DFT results

Within transition-state theory on r2SCAN+rVV10 (no better than guessing on published processes), the initial uptake of MoO2Cl2 after the inhibitor 3-hexyne (100 Pa; a layer with a one-molecule gap in each cell wherever it stays) on bare (001) face of TiSi2 in the C54 structure versus a-HfO2 with an areal OH density of 6.7 nm⁻² (precursor at 10 Pa) (remark: this method missed its lab check on sticking probabilities; first steps on ideal surfaces, not a film's selectivity; one patch of a glass that a learned potential made; the slab has a lower form; this approach missed its lab check on selectivity; uptake on TiSi2(001) may be too high) is found to have a log10 of the uptake rate on TiSi2(001) over that on HfO2 (250 °C) of 0.0, a log10 of the uptake rate on TiSi2(001) over that on HfO2 (400 °C) of 0.0 and a log10 of the uptake rate on TiSi2(001) over that on HfO2 (550 °C) of 0.0.